Simulation summary

Compound & Symmetry & Theory & V/N [Å³ per atom] \\
\hline
Li3Ti3Ta5Co8Si8 & R3m, rhombohedral & r2SCAN & 13.2 \\
Mn2Co8Ir10B & R3m & r2SCAN & 12.8 \\
titanium gallium oxide (Ti3GaO) & Cmcm, orthorhombic & r2SCAN & 13.4 \\
iridium silicide (Ir16Si31) & I-43m, cubic & r2SCAN & 15.4 \\
Y2O2(CN2) & P-3m1, trigonal & r2SCAN & 13.9 \\
tungsten platinum carbide (W2Pt2C) & P-3m1, trigonal & r2SCAN & 13.9 \\
Zn2GeSiP4 & I-4 & r²SCAN+rVV10 & 19.2 \\
Ba31LaTi7BN32 & P1, triclinic & r²SCANh & 21.1 \\
NiHf11O24 & P-1 & r2SCAN & 11.4 \\
manganese aluminum boride (Mn4AlB5) & Cmcm, orthorhombic & r2SCAN & 8.8 \\
manganese tin carbide (Mn6Sn2C3) & P4_2/m, tetragonal & r2SCAN & 13.1 \\
titanium manganese iron silicide (Ti2MnFe3Si2) & R3m, rhombohedral & r2SCAN & 11.4 \\
LuSn2NbO6 & R3m & r2SCAN & 14.7 \\
intermetallic Ni6Pt24PbBi & P4/mmm, tetragonal & r2SCAN & 15.2 \\
B6O3N4 & P-62m, hexagonal & r2SCAN & 10.8 \\
Bi2O3(SeO4) & P2_1/c, monoclinic & r²SCAN+rVV10 & 13.4 \\
ScZr3C3Br2 & P21/m & r2SCAN & 17.1 \\
intermetallic CoPt2 & I4/mmm, tetragonal & r2SCAN & 14.0 \\
barium niobium oxide (Ba4Nb6O13) & I4/mmm, tetragonal & r2SCAN & 14.3 \\
magnesium titanium nitride (Mg2Ti5N4) & P-3m1, trigonal & r2SCAN & 12.3 \\
samarium bismuth antimonide (Sm2BiSb) & R-3m, rhombohedral & r2SCAN & 32.4 \\
thorium manganese silicide (Th3MnSi5) & P-62c, hexagonal & r2SCAN & 20.6 \\
Pd3Bi2S2 & I213 & r2SCAN & 21.1 \\
NbSbO5 & P2_1/c, monoclinic & r2SCAN & 11.9 \\